First-principles data

formula  space group  case  theory  remark  highest optical phonon frequency at Γ [cm-1]
In3GaP3As  Amm2  +3% (001) biaxial strain, out-of-plane dimension fixed  SevenNet-0 (machine-learned potential)  without LO-TO splitting  296